Computed values

DFT-PBEsol run on GaAlO3 in Pmn21, +0.5% biaxial strain in the (001) plane finished: longest distance from Al to its first shell of neighbours = 1.808 Å, strain normal to the (001) plane = 0.034 %
DFT-PBE run on Ga3Al3P5As in Pmm2, +0.5% strain applied along the [100] axis finished: longest distance from Al to its first shell of neighbours = 2.464 Å, mean transverse strain = -0.118 %
DFT-PBE run on CoCuAl in Pm, at 5 GPa finished: longest distance from Al to its first shell of neighbours = 2.803 Å, change in volume = -3.278 %
DFT-PBEsol run on aluminum tantalate in Cmc2_1, +0.75% equibiaxial strain in (001) finished: longest distance from Al to its first shell of neighbours = 1.924 Å, strain normal to the (001) plane = -0.855 %
DFT-PBE run on AlIn3Sb2Bi2 in Fmm2, +1% strain applied along the [010] axis finished: longest distance from Al to its first shell of neighbours = 2.950 Å, mean transverse strain = -0.442 %
DFT-PBEsol run on AgAlSeS in I2_12_12_1, -3% equibiaxial strain in (001) finished: longest distance from Al to its first shell of neighbours = 2.384 Å, strain normal to the (001) plane = 4.333 %
DFT-r2SCAN run on Ga3AlSb2As2 in Pmm2, +2% equibiaxial strain in (100) finished: longest distance from Al to its first shell of neighbours = 2.669 Å, strain normal to the (100) plane = -0.977 %
DFT-PBEsol run on Ga2AlPAs2 in Pm, +1% equibiaxial strain in (001) finished: longest distance from Al to its first shell of neighbours = 2.459 Å, strain normal to the (001) plane = -0.501 %
DFT-r2SCAN run on Ti2TaNbAl12 in Pmmm, -1% strain applied along the [100] axis finished: longest distance from Al to its first shell of neighbours = 2.889 Å, mean transverse strain = 0.256 %
DFT-PBEsol run on Al4P3As in Pm, -0.75% equibiaxial strain in (100) finished: longest distance from Al to its first shell of neighbours = 2.441 Å, strain normal to the (100) plane = 0.539 %
DFT-PBE run on Ga6AlP2As5 in Cm, -0.5% strain applied along the [100] axis finished: longest distance from Al to its first shell of neighbours = 2.476 Å, mean transverse strain = 0.145 %
PBE+D3(BJ) run on AlB3N4 in Imm2, pressurized to 0.5 GPa finished: longest distance from Al to its first shell of neighbours = 1.697 Å, change in volume = -1.502 %
DFT-PBEsol run on InAl3P2As2 in Pmm2, +3% equibiaxial strain in (010) finished: longest distance from Al to its first shell of neighbours = 2.507 Å, strain normal to the (010) plane = -1.753 %
DFT-PBEsol run on GaAl7As8 in C2/m, -2.25% uniaxial strain along [100] finished: longest distance from Al to its first shell of neighbours = 2.928 Å, mean transverse strain = 0.607 %
DFT (LDA) run on In2AlPAs2 in Cm, +1.6% strain applied along the [010] axis finished: longest distance from Al to its first shell of neighbours = 2.470 Å, mean transverse strain = -0.454 %
DFT-r2SCAN run on Sc3In3AlN7 in Cm, +1% equibiaxial strain in (001) finished: longest distance from Al to its first shell of neighbours = 2.220 Å, strain normal to the (001) plane = -0.514 %
DFT-PBEsol run on Sc2NbVAl4Sb4 in C222 finished: longest distance from Al to its first shell of neighbours = 3.584 Å
PBE+D3(BJ) run on TaAlF5 in Immm, +4.5% equibiaxial strain in (001) finished: longest distance from Al to its first shell of neighbours = 1.875 Å, strain normal to the (001) plane = -0.803 %
DFT-PBE run on GaAl3N4 in Pm, -3% strain applied along the [100] axis finished: longest distance from Al to its first shell of neighbours = 1.909 Å, mean transverse strain = 0.636 %
DFT-r2SCAN run on Al2ZrO5 in Cmcm, +3% equibiaxial strain in (001) finished: longest distance from Al to its first shell of neighbours = 2.153 Å, strain normal to the (001) plane = -3.026 %
DFT-r2SCAN run on In2AlAs2Sb in Imm2, +2.4% strain applied along the [001] axis finished: longest distance from Al to its first shell of neighbours = 2.662 Å, mean transverse strain = -0.788 %
DFT-PBE run on NiAl5 in C2/m, -4.5% strain applied along the [100] axis finished: longest distance from Al to its first shell of neighbours = 2.926 Å, mean transverse strain = 1.851 %
rev-vdW-DF2 run on AlB5P6 in Amm2, pressurized to 6 GPa finished: longest distance from Al to its first shell of neighbours = 2.150 Å, change in volume = -13.39 %
PBE+D3(BJ) run on AlVAs2I2 in Amm2 finished: longest distance from Al to its first shell of neighbours = 2.550 Å